Calculated properties

- amorphous Ga-Zn-O with Ga:Zn = 2:1, O atom (bonded to 1 Ga and 2 Zn; 3.78 Å from the defect) at interstitial H (charge +1; as a hydroxyl; nearest metals Zn at 2.4 Å, Ga at 2.5 Å, Ga at 2.8 Å, Ga at 2.8 Å and Ga at 2.9 Å): r²SCAN (remark: such values missed their lab check; a learned potential made the glass; includes a lasting rearrangement of the glass; the sign means little, as η is near 1) ¹⁷O QCC (C_Q) 3.87 MHz, electric-field-gradient (EFG) asymmetry η 0.92
- amorphous Ga-Zn-O with Ga:Zn = 1:5, O atom (bonded to 4 Zn; 3.35 Å from the defect) at an O vacancy holding one H (charge +1; as H on metal; the missing O was bonded to 4 Zn; nearest metals Zn at 1.6 Å, Zn at 2.0 Å, Zn at 2.1 Å, Zn at 2.9 Å and Zn at 3.5 Å): r²SCAN (remark: such values missed their lab check; a learned potential made the glass) ¹⁷O QCC (C_Q) -1.75 MHz, electric-field-gradient (EFG) asymmetry η 0.35
- amorphous In-Ga-Zn-O (In:Ga:Zn = 1:3:6), O atom (bonded to 2 Ga and 1 Zn; 3.05 Å from the defect) at an O vacancy holding one H (charge -1; as H on metal; the missing O was bonded to 1 In, 1 Ga and 2 Zn; nearest metals Zn at 1.9 Å, Zn at 2.0 Å, Ga at 2.0 Å, In at 2.2 Å and Zn at 2.8 Å): HSE06 on r²SCAN geometries (remark: such values missed their lab check; a learned potential made the glass; it may ionize in a larger cell; metals trap two of the electrons, and in HSE06 such forms are almost never as stable as charge +1) ¹⁷O QCC (C_Q) 5.53 MHz
- amorphous In-Ga-Zn-O (In:Ga:Zn = 1:3:2), O atom (bonded to 3 Ga; 2.96 Å from the defect) at an O vacancy (charge 0; the missing O was bonded to 1 In and 2 Ga; nearest metals Ga at 1.8 Å, In at 1.8 Å, Ga at 2.8 Å, Ga at 3.3 Å and Zn at 3.3 Å): r²SCAN (remark: such values missed their lab check; a learned potential made the glass) ¹⁷O QCC (C_Q) 4.89 MHz, electric-field-gradient (EFG) asymmetry η 0.33
- amorphous In-Ga-Zn-O (In:Ga:Zn = 1:2:1), O atom (bonded to 1 In and 2 Ga; 2.61 Å from the defect) at an O vacancy with one H 3.9 Å away (charge -1; as H on metal; the missing O was bonded to 1 In, 2 Ga and 1 Zn; the metals nearest to the vacant site are Ga at 1.8 Å, In at 2.0 Å, In at 2.2 Å, Zn at 2.5 Å and In at 3.2 Å): LAK on r²SCAN geometries (remark: such values missed their lab check; a learned potential made the glass; the structure isn't a minimum in HSE06; metals trap two of the electrons, and in HSE06 such forms are almost never as stable as charge +1) ¹⁷O QCC (C_Q) 5.90 MHz
- amorphous In-Ga-Zn-O (In:Ga:Zn = 3:2:1), O atom (bonded to 2 In and 2 Ga at 2.04 to 2.23 Å), defect-free, quenched sample 7: r²SCAN with semicore states (remark: such values missed their lab check; a learned potential made the glass) ¹⁷O QCC (C_Q) -2.21 MHz
- amorphous In-Ga-O with In:Ga = 1:2, O atom (bonded to 2 In and 1 Ga; to 2 In and 2 Ga without the defect; 3.37 Å from the defect) at an O vacancy (charge +2; the missing O was bonded to 3 Ga; nearest metals Ga at 1.9 Å, Ga at 2.1 Å, Ga at 2.4 Å, Ga at 3.1 Å and In at 3.3 Å): HSE06 on r²SCAN geometries (remark: such values missed their lab check; a learned potential made the glass) ¹⁷O QCC (C_Q) 4.54 MHz
- amorphous In-Ga-O with In:Ga = 1:5, O atom (bonded to 1 In and 2 Ga; 2.75 Å from the defect) at an O vacancy with one H 2.8 Å away (charge -1; as H on metal; the missing O was bonded to 3 Ga; the metals nearest to the vacant site are Ga at 1.5 Å, Ga at 1.7 Å, Ga at 2.2 Å, Ga at 3.2 Å and Ga at 3.3 Å): HSE06 on r²SCAN geometries (remark: such values missed their lab check; a learned potential made the glass; metals trap two of the electrons, and in HSE06 such forms are almost never as stable as charge +1) ¹⁷O QCC (C_Q) -4.33 MHz
- a-InGaZnO<sub>4</sub> obtained at a quenching rate of 3 K ps⁻¹, O atom (bonded to 2 In and 1 Ga; to 2 In and 2 Ga without the defect; 3.17 Å from the defect) at an O vacancy holding one H (charge -1; as H on metal; the missing O was bonded to 1 In, 1 Ga and 2 Zn; nearest metals Zn at 1.3 Å, Ga at 1.9 Å, Zn at 1.9 Å, In at 2.6 Å and Ga at 3.2 Å): r²SCAN (remark: such values missed their lab check; a learned potential made the glass; it may ionize in a larger cell; metals trap two of the electrons, and in HSE06 such forms are almost never as stable as charge +1) ¹⁷O QCC (C_Q) -3.91 MHz, electric-field-gradient (EFG) asymmetry η 0.88
- amorphous In-Ga-Zn-O (In:Ga:Zn = 10:1:1), O atom (of a hydroxyl; neighbours In at 2.20 Å (which has 4 O), Zn at 2.30 Å (5 O), In at 2.37 Å (6 O); H at 0.976 Å; 0.98 Å from the defect) at interstitial H (charge -1; as a hydroxyl; nearest metals Ga at 2.7 Å, Zn at 2.7 Å, In at 2.8 Å, In at 3.0 Å and In at 3.2 Å): HSE06 on r²SCAN geometries (remark: such values missed their lab check; a learned potential made the glass; it may ionize in a larger cell; metals trap two of the electrons, and in HSE06 such forms are almost never as stable as charge +1; includes a lasting rearrangement of the glass) ¹⁷O QCC (C_Q) -5.94 MHz, electric-field-gradient (EFG) asymmetry η 0.46
- amorphous In-Ga-Zn-O (In:Ga:Zn = 4:1:1), O atom (bonded to 4 In at 2.11 to 2.31 Å), defect-free, quenched sample 6: LAK on r²SCAN geometries (remark: such values missed their lab check; a learned potential made the glass) ¹⁷O QCC (C_Q) 2.03 MHz
- amorphous In-Ga-Zn-O (In:Ga:Zn = 2:3:1), O atom (neighbours Ga at 1.84 Å (which has 4 O), Ga at 1.91 Å (5 O), In at 2.22 Å (5 O); 2.49 Å from the defect) at an O vacancy (charge 0; the missing O was bonded to 1 In and 2 Ga; nearest metals Ga at 1.5 Å, In at 1.9 Å, Ga at 2.4 Å, Ga at 3.3 Å and Ga at 3.7 Å): r²SCAN (remark: such values missed their lab check; a learned potential made the glass) ¹⁷O QCC (C_Q) 5.31 MHz, electric-field-gradient (EFG) asymmetry η 0.01
- amorphous In-Zn-O with In:Zn = 1:5, O atom (bonded to 1 In and 3 Zn; 3.47 Å from the defect) at interstitial H (charge +1; as a hydroxyl; nearest metals Zn at 2.4 Å, Zn at 2.4 Å, Zn at 2.5 Å, Zn at 2.6 Å and Zn at 2.7 Å): HSE06 on r²SCAN geometries (remark: such values missed their lab check; a learned potential made the glass; includes a lasting rearrangement of the glass) ¹⁷O QCC (C_Q) -3.20 MHz
- In<sub>2</sub>O<sub>3</sub> in the amorphous state, O atom (bonded to 4 In at 2.11 to 2.43 Å), defect-free, quenched sample 7: LAK on r²SCAN geometries (remark: such values missed their lab check; a learned potential made the glass) ¹⁷O QCC (C_Q) -2.01 MHz
- amorphous In-Ga-Zn-O (In:Ga:Zn = 4:2:3), O atom (bonded to 4 Zn; 3.64 Å from the defect) at an O vacancy holding one H (charge -1; as H on metal; the missing O was bonded to 1 In, 1 Ga and 2 Zn; nearest metals Ga at 1.7 Å, Zn at 1.9 Å, Zn at 1.9 Å, In at 2.6 Å and Ga at 3.2 Å): HSE06 on r²SCAN geometries (remark: such values missed their lab check; a learned potential made the glass; metals trap two of the electrons, and in HSE06 such forms are almost never as stable as charge +1) ¹⁷O QCC (C_Q) -1.30 MHz
- amorphous In-Ga-Zn-O (In:Ga:Zn = 1:1:2), O atom (bonded to 1 In, 1 Ga and 2 Zn; 3.26 Å from the defect) at interstitial H (charge +1; as a hydroxyl; nearest metals Zn at 2.4 Å, Zn at 2.6 Å, Zn at 2.8 Å, Ga at 2.9 Å and In at 3.0 Å): HSE06 on r²SCAN geometries (remark: such values missed their lab check; a learned potential made the glass; includes a lasting rearrangement of the glass) ¹⁷O QCC (C_Q) 3.16 MHz
- amorphous Ga-Zn-O with Ga:Zn = 5:1, O atom (bonded to 3 Ga at 1.91 to 2.09 Å), defect-free, quenched sample 8: LAK on r²SCAN geometries (remark: such values missed their lab check; a learned potential made the glass) ¹⁷O QCC (C_Q) 2.40 MHz
- amorphous Ga-Zn oxide (Ga:Zn = 1:1), O atom (bonded to 3 Ga; 3.47 Å from the defect) at interstitial H (charge -1; as a hydroxyl; nearest metals Ga at 2.3 Å, Zn at 2.4 Å, Zn at 2.6 Å, Zn at 2.7 Å and Zn at 2.9 Å): r²SCAN (remark: such values missed their lab check; a learned potential made the glass; metals trap two of the electrons) ¹⁷O QCC (C_Q) 5.32 MHz, electric-field-gradient (EFG) asymmetry η 0.35
- amorphous In-Ga oxide (In:Ga = 2:1), O atom (bonded to 3 In and 1 Ga at 1.86 to 2.38 Å), defect-free, quenched sample 8: LAK on r²SCAN geometries (remark: such values missed their lab check; a learned potential made the glass; the sign means little, as η is near 1) ¹⁷O QCC (C_Q) -2.12 MHz
- amorphous In-Ga-Zn oxide (In:Ga:Zn = 1:4:1), O atom (bonded to 1 In and 2 Ga; 3.93 Å from the defect) at an O vacancy (charge 0; the missing O was bonded to 1 In, 1 Ga and 1 Zn; nearest metals Ga at 1.5 Å, In at 1.8 Å, Zn at 2.5 Å, Ga at 3.3 Å and Ga at 3.5 Å): r²SCAN (remark: such values missed their lab check; a learned potential made the glass) ¹⁷O QCC (C_Q) 3.90 MHz, electric-field-gradient (EFG) asymmetry η 0.35
- amorphous Ga-Zn-O with Ga:Zn = 1:2, O atom (bonded to 2 Ga and 1 Zn; 3.09 Å from the defect) at an O vacancy with one H 2.8 Å away (charge -1; as H on metal; the missing O was bonded to 3 Ga; the metals nearest to the vacant site are Ga at 1.5 Å, Ga at 1.6 Å, Ga at 2.5 Å, Zn at 3.3 Å and Zn at 3.7 Å): LAK on r²SCAN geometries (remark: such values missed their lab check; a learned potential made the glass; metals trap two of the electrons, and in HSE06 such forms are almost never as stable as charge +1; the sign means little, as η is near 1) ¹⁷O QCC (C_Q) 4.39 MHz
- amorphous Ga2O3, O atom (bonded to 3 Ga; 3.12 Å from the defect) at interstitial H (charge +1; as a hydroxyl; nearest metals Ga at 2.3 Å, Ga at 2.3 Å, Ga at 2.5 Å, Ga at 2.5 Å and Ga at 3.1 Å): LAK on r²SCAN geometries (remark: such values missed their lab check; a learned potential made the glass) ¹⁷O QCC (C_Q) 3.93 MHz
- amorphous In-Zn oxide (In:Zn = 1:2), O atom (bonded to 2 In and 2 Zn; 3.59 Å from the defect) at an O vacancy holding one H (charge -1; as H on metal; the missing O was bonded to 2 In and 2 Zn; nearest metals In at 1.9 Å, Zn at 2.1 Å, Zn at 2.1 Å, In at 2.2 Å and Zn at 3.5 Å): r²SCAN (remark: such values missed their lab check; a learned potential made the glass; it may ionize in a larger cell; metals trap two of the electrons, and in HSE06 such forms are almost never as stable as charge +1) ¹⁷O QCC (C_Q) 1.62 MHz, electric-field-gradient (EFG) asymmetry η 0.53
- amorphous In-Ga-Zn-O (In:Ga:Zn = 5:1:3), O atom (bonded to 4 In at 2.14 to 2.29 Å), defect-free, quenched sample 5: r²SCAN with semicore states (remark: such values missed their lab check; a learned potential made the glass; the sign means little, as η is near 1) ¹⁷O QCC (C_Q) 3.77 MHz